Simulation summary

Compound & Symmetry & Case & Functional & Remark & Result & lab value \\
\hline
9R-BaMnO3 & R-3m & temperature: 300, mass of: Ba, mass: 55.0 & Boltzmann equation in r2SCAN+U, with Ba's mass set to 55 & without scattering by spins & κ$_{lat}$,b(300 K) from r²SCAN+U BTE calculations with the mass of one atomic species changed 7.47 W m-1 K-1; κ$_{L}$ along c at room temperature (r2SCAN+U BTE, modified mass for one element) 8.58 W m-1 K-1 & - \\
PbGe$_{2}$I$_{6}$ & P$\bar{3}$1m & carriers: holes & HSE06 hybrid DFT & - & smallest eigenvalue of the HSE06 hole effective mass tensor 0.76 m_e; HSE06 hole effective mass along the heaviest direction 1.05 m_e; hole density-of-states effective mass (HSE06) 0.90 m_e; assured valence-band density of states effective mass at the HSE06 level 0.90 m_e; HSE06 hole complexity factor 0.9; assured hole Fermi surface complexity factor (HSE06) 0.9 & - \\
Sc$_{3}$Hf$_{2}$N$_{4}$ & C2/m & - & the bands' velocities (r2SCAN, with PBEsol's spin-orbit correction) & - & unscreened free-carrier plasma energy (r2SCAN meta-GGA, any SOC correction included) 2.90 eV & - \\
BeSe & P6$_{3}$/mmc & - & DD-r2SCANH with spin-orbit coupling & - & theoretical E$_{g}$ 1.19 eV & BeSe (F-43m): band gap 4.2 eV \\
CaCoIO6 & P312 & (10-10) surface, no spin & r2SCAN meta-GGA & may be polar & surface energy 1.32 J/m^2 & - \\
Mn$_{3}$Ga$_{2}$Al & Cmmm & - & r2SCAN+DMFT at 600 K with a fixed double counting, paramagnetic, with an assumed rate for phonons & - & electrical resistivity at 600 K from dynamical mean-field theory 178 micro-ohm cm; Seebeck coefficient S of the paramagnetic phase at T = 600 K from DMFT 0.0 μV/K & - \\
Sc6FeCu5 & Immm & - & Meep, on r2SCAN & - & contrast for dense lines and spaces on the mask 93.7 %; best focus (BF) difference between two pitches on the photomask 8.6 nm & - \\
β-Si3N4 & P63/m & - & r2SCAN meta-GGA & - & theoretical density 3.20 g/cc; energy relative to competing phases -500 meV/atom; atomization energy per atom 6.02 eV per atom & density 3.187 g/cm³ (β, calculated from lattice constants); Si3N4 (hexagonal): cohesive energy 5.93 eV per atom (atomization energy from thermochemical data at 298 K) \\
Dy2TeS2 & Pnma & - & HSE06 hybrid DFT & 4f levels left out & theoretical E$_{g}$ 1.10 eV & - \\
LiPbP$_{3}$O$_{9}$ & P$\bar{1}$ & - & HSE06 hybrid DFT & - & theoretical E$_{g}$ 6.10 eV & - \\
MnIn$_{2}$F$_{6}$ & Imma & - & r2SCANh & - & theoretical E$_{g}$ 2.96 eV & - \\
TaW & Fd$\bar{3}$m & - & r2SCAN meta-GGA & - & ΔE$_{f}$ -0.07 eV per atom & - \\